DFT results

CaFeIn (space group P4mm) | r2SCAN | mass density: 4.97 g/cm³ | energy relative to competing phases: 181 meV/atom | cohesive energy per atom: 3.26 eV per atom | total density of states (TDOS) at EF: 0.65 per eV per atom
trigonal Mg3La2N4 (space group P-3m1, No. 164) | r2SCAN | mass density: 4.89 g/cm³ | energy relative to competing phases: 81 meV/atom | cohesive energy per atom: 4.68 eV per atom
trigonal Bi3In4Cs (space group P-3m1, No. 164) | r²SCAN+rVV10 | mass density: 6.49 g/cm³ | energy relative to competing phases: 90 meV/atom | cohesive energy per atom: 2.51 eV per atom | total density of states (TDOS) at EF: 0.23 per eV per atom
monoclinic SnSrO2 (space group C2/c, No. 15) | r2SCAN | mass density: 5.80 g/cm³ | energy relative to competing phases: 145 meV/atom | cohesive energy per atom: 4.85 eV per atom
orthorhombic Ti2BaO4 (space group Pmmn, No. 59) | r²SCAN+U | mass density: 4.86 g/cm³ | energy relative to competing phases: 26 meV/atom
B2O3-I | r2SCAN | mass density: 2.52 g/cm³ | energy relative to competing phases: -1284 meV/atom | cohesive energy per atom: 6.72 eV per atom [observed: density 2.56 g/cm³ (B2O3-I (hexagonal)), cohesive energy 6.4718 eV per atom (hexagonal, 0 K)]
YMn2Al2 (space group I4/mmm) | r2SCAN | mass density: 4.39 g/cm³ | energy relative to competing phases: 88 meV/atom | cohesive energy per atom: 3.84 eV per atom | total density of states (TDOS) at EF: 0.52 per eV per atom
LaNbSe4 (space group C2/c) | r²SCAN+rVV10 | mass density: 5.72 g/cm³ | energy relative to competing phases: 147 meV/atom | cohesive energy per atom: 5.01 eV per atom